Calculated properties

CO$_4$Si in #4, neutral O vacancy (site 3 of 4), 24-atom host supercell, chemical potentials taken from the elemental phases by PBEsol+D3(BJ) (remark: doubtful: it includes the strain energy of another functional's geometry) -> formation energy 4.89 eV
Ge$_6$Ta$_9$V in #38, neutral Ta vacancy (next to 5 Ge, 8 Ta and 2 V), 32-atom host supercell, chemical potentials taken from the elemental phases by PBEsol -> formation energy 2.07 eV
HgMg$_2$Te$_6$Zn$_3$ in #156, neutral antisite Zn on the Mg sublattice (site 2 of 2), 36-atom host supercell, chemical potentials taken from the elemental phases by MS1 (remark: doubtful: it includes the strain energy of another functional's geometry) -> formation energy 1.01 eV
CsNaTlBi in R3m, neutral Na interstitial, 32-atom cell, from the pure elements by PBEsol -> formation energy 0.21 eV
NbWMoS6 in P3m1, neutral S interstitial, 36-atom cell, from the pure elements by HSE06+D3(BJ) (remark: doubtful: it includes the strain energy of another functional's geometry) -> formation energy 1.70 eV
Ag$_2$CaZn$_2$ in #139, neutral Zn vacancy, 25-atom host supercell, chemical potentials taken from the elemental phases by optB86b-vdW (remark: doubtful: it includes the strain energy of another functional's geometry) -> formation energy 0.84 eV
BaHgSnSr in #216, neutral antisite Hg on the Ba sublattice, 32-atom host supercell, chemical potentials taken from the elemental phases by PET-OMat-S (machine-learned potential) -> formation energy 1.46 eV
As$_3$Ga$_3$In$_2$Sb$_2$ in #119, neutral antisite Ga on the In sublattice, 30-atom host supercell, chemical potentials taken from the elemental phases by PBEsol -> formation energy -0.16 eV
BrH$_3$S in #160, neutral S vacancy, 35-atom host supercell, chemical potentials taken from the elemental phases by HSE06+D3(BJ) (remark: doubtful: it includes the strain energy of another functional's geometry) -> formation energy 1.44 eV
BiK$_3$O$_4$ in #2, neutral interstitial O, 32-atom host supercell, chemical potentials taken from the elemental phases by r2SCAN -> formation energy 0.55 eV
Ba2Pd4AuGe3 in P-4m2, neutral Pd-on-Ge antisite (4-fold site), 30-atom cell, from the pure elements by PET-OMAD-S (machine-learned potential) -> formation energy 0.27 eV
BiSn$_5$Y$_8$ in #82, neutral antisite Bi on the Y sublattice (site 1 of 2), 28-atom host supercell, chemical potentials taken from the elemental phases by HSE06 (remark: doubtful: it includes the strain energy of another functional's geometry) -> formation energy 1.74 eV
GaN$_3$Zr$_4$ in #194, neutral Zr vacancy (3-fold site), 48-atom host supercell, chemical potentials taken from the elemental phases by PBEsol -> formation energy 3.92 eV
AuMg$_3$Pt$_2$ in #123, neutral Au vacancy, 54-atom host supercell, chemical potentials taken from the elemental phases by r2SCAN+SOC (remark: doubtful: it includes the strain energy of another functional's geometry) -> formation energy 1.01 eV
Al$_3$CuNi$_2$ in #11, neutral Ni vacancy (site 1 of 2), 24-atom host supercell, chemical potentials taken from the elemental phases by HSE06 (remark: doubtful: it includes the strain energy of another functional's geometry) -> formation energy 1.43 eV
Ge2Si3 in Imma, neutral Ge vacancy (next to 2 Ge and 2 Si), 50-atom cell, Ge-rich by HSE06 (remark: doubtful: it includes the strain energy of another functional's geometry) -> formation energy 3.76 eV
Al$_3$La$_2$Zn$_2$ in #11, neutral Al vacancy (9-fold site), 28-atom host supercell, chemical potentials taken from the elemental phases by LDA (remark: doubtful: it includes the strain energy of another functional's geometry) -> formation energy 1.65 eV
GaMgPd$_4$Zn$_2$ in #123, neutral antisite Ga on the Zn sublattice (next to 4 Mg and 8 Pd), 32-atom host supercell, chemical potentials taken from the elemental phases by r2SCAN+rVV10 -> formation energy -0.08 eV
ordered In$_{0.75}$Ga$_{0.25}$Sb in #5, neutral Sb vacancy (site 2 of 2), 24-atom host supercell, chemical potentials taken from the elemental phases by PET-MAD-S 1.6 (machine-learned potential) -> formation energy 0.68 eV
PdAu in C2/m, neutral Au-on-Pd antisite, 36-atom cell, Au-rich by PBEsol -> formation energy -0.21 eV
MoO$_{12}$W$_4$ in #139, neutral W vacancy, 34-atom host supercell, chemical potentials taken from the elemental phases by r2SCAN (remark: doubtful) -> formation energy -2.41 eV
ordered InAs$_{0.5}$Sb$_{0.5}$ in #1, neutral Sb vacancy (site 2 of 2), 32-atom host supercell, chemical potentials taken from the elemental phases by PET-OMat-S (machine-learned potential) -> formation energy 1.82 eV
AuBa$_3$ in #63, neutral Au vacancy, in the gold-rich limit, using a cell of 24 atoms by PBEsol -> formation energy 1.60 eV
Ir$_9$PdW$_2$ in #123, neutral antisite Ir on the W sublattice, 48-atom host supercell, chemical potentials taken from the elemental phases by PBEsol -> formation energy 1.73 eV
MoSe$_2$Te$_6$W$_3$ in #156, neutral interstitial W, 36-atom host supercell, chemical potentials taken from the elemental phases by r2SCAN+rVV10 (remark: doubtful: the cells may differ in a second way, such as a distortion that only some of them made, so their differences needn't come from the stated change) -> formation energy 3.53 eV
PPt$_5$Ti in #123, neutral Ti vacancy, 28-atom host supercell, chemical potentials taken from the elemental phases by HSE06 (remark: doubtful: it includes the strain energy of another functional's geometry) -> formation energy 2.41 eV
ZrTiPd2Cu2Al2 in P-4m2, neutral Cu-on-Pd antisite, 32-atom cell, from the pure elements by HSE06 (remark: doubtful: it includes the strain energy of another functional's geometry) -> formation energy 1.20 eV
N$_4$Ta$_3$V in #187, neutral Ta vacancy (site 2 of 2), 32-atom host supercell, chemical potentials taken from the elemental phases by SCAN+rVV10 (remark: doubtful: it includes the strain energy of another functional's geometry) -> formation energy 4.02 eV
ordered PbS$_{0.625}$Se$_{0.375}$ in #2, neutral H at an interstitial site, 32-atom host supercell, chemical potentials taken from the elemental phases by r2SCAN (remark: doubtful) -> formation energy 1.24 eV
CeAgCd2 in Fm-3m, neutral Ag-on-Cd antisite, 32-atom cell, from the pure elements by PBEsol -> formation energy 0.26 eV
BeCu$_2$GeTe$_4$ in #82, neutral interstitial Ge, 40-atom host supercell, chemical potentials taken from the elemental phases by HSE06 (remark: doubtful: it includes the strain energy of another functional's geometry) -> formation energy 2.14 eV
LaNO$_2$Sc$_2$ in #164, neutral C at an interstitial site, 54-atom host supercell, chemical potentials taken from the elemental phases by HSE06 (remark: doubtful: it includes the strain energy of another functional's geometry) -> formation energy 3.74 eV